MnRuPdAl (F-43m), on the lattice of MnRuNiAl / DFT (LDA) / average DOS within approximately ±0.2 eV of the Fermi level: 0.596 states/eV per atom / Fermi-surface average of v_F: 1.888 10⁵ m/s / spin polarization near E_F: 67.19 % / maximum local spin moment: 3.232 μB
LiCu2AsS4 (No. 121) / SevenNet-0 (machine-learned potential) / single-crystal elastic constant C44: 18.45 GPa / ν_VRH: 0.371 / longitudinal sound speed in the polycrystalline material: 4.258 km s⁻¹ / transverse elastic wave velocity in the polycrystal: 1.927 km s⁻¹ / θ_D^el: 241.2 K
Ba2SrRuO6 (No. 148) / SCAN+rVV10 (remark: not the ground state) / average DOS within approximately ±0.2 eV of the Fermi level: 0.534 states/eV per atom / spin polarization near E_F: 100 % / maximum local spin moment: 1.407 μB
BaAg2InSn (No. 119) / DFT-HSE06 / V/N: 27.5 Å³/atom
Au3VTe4 (No. 215) / DFT-r2SCAN (remark: doubtful) / average electron effective mass: 1.43 m0
Ti2Nb2CN3 (No. 44) / DFT-PBEsol / calculated band gap: 0.00 eV
BaHOAt (No. 12) / r2SCAN+D3(BJ) / calculated band gap: 3.72 eV
A15 Cr3Ge, -3% biaxial strain parallel to (001) / DFT-r2SCAN / lowest Γ-point phonon frequency excluding acoustic modes (imaginary reported as negative): 157.1 cm-1